Calculated properties

Task: estimate the r²SCAN result for the coherent interface of Rh(111) with Ru(0001) (matched at 1:1 surface cells, rotated by 0°, Ru strained by -0.6% and -0.6%) (remark: an idealized interface).
Answer: shortest Rh-Ru distance across the interface 2.66 Å